{"formula": "zirconium-doped R3m InGaZnO4 with a dopant concentration of 1.4×10²¹ cm⁻³ (11.1% of the gallium sites)", "case": "crystal with Ga and Zn in separate layers, periodic array of neutral dopants, at the undoped r2SCAN lattice, no spin-orbit coupling", "xc": "r2SCAN", "remark": "not checked against measurements", "average energy of the resonant Zr d level in the conduction band (VBM = 0) [eV]": 4.94, "minimum energy E_min of the Zr d-derived band in the CB (vs. VBM) [eV]": 4.64, "top of the Zr d states in the conduction band, measured from the valence band maximum [eV]": 5.21, "occupancy of the Zr d level in the conduction band [%]": 0.0, "proportion of the zirconium d level in the conduction band residing on zirconium [%]": 56}
{"formula": "InGaZnO4 (R3m) with Zr on 11.1% of the In sites (1.4×10²¹ cm⁻³)", "case": "crystal with Ga and Zn in separate layers, periodic array of neutral dopants, at the undoped r2SCAN lattice, no spin-orbit coupling", "xc": "LAK on r2SCAN geometries", "remark": "not checked against measurements", "average energy of the resonant Zr d level in the conduction band (VBM = 0) [eV]": 4.66, "minimum energy E_min of the Zr d-derived band in the CB (vs. VBM) [eV]": 4.24, "top of the Zr d states in the conduction band, measured from the valence band maximum [eV]": 5.46, "occupancy of the Zr d level in the conduction band [%]": 0.0, "proportion of the zirconium d level in the conduction band residing on zirconium [%]": 60}